DFT results

W7VZn16O32 (C2) / r2SCAN+U / calculated density 6.54 g/cm^3 / energy relative to the most stable decomposition products 165 meV per atom / total DOS at the Fermi energy 0.16 per eV per atom
TaBe8Cd31Te40 (P1) / r2SCAN+rVV10 / bulk modulus 45 GPa
TlHo3C (Pm-3m) / RPA on RPBE's orbitals, for r2SCAN+rVV10's lowest face / RPA surface energy 1.41 J m-2
Bi2Sr2O2S3 (C2/m) / a fit to the RPA's screening (on r2SCAN's bands) / inverse range of the dielectric screening 1.23 Å⁻¹
TaTi3 (Fm-3m) / r2SCAN meta-GGA / formation energy 0.1 eV per atom
GaMn3C (Pm-3m) / r2SCAN+rVV10 / calculated density 6.59 g/cm^3 / energy relative to the most stable decomposition products 6 meV per atom / E_coh per atom 4.40 eV per atom / total DOS at the Fermi energy 0.47 per eV per atom
WSr16Si7O32 (P1) / r2SCAN0 / mean atomic volume 14 Å3/atom
PdSb2O6 (P-31m), neutral O vacancy defect (Vac_O) / r2SCAN meta-GGA / change in total cell magnetization due to one vacancy 0.00 μB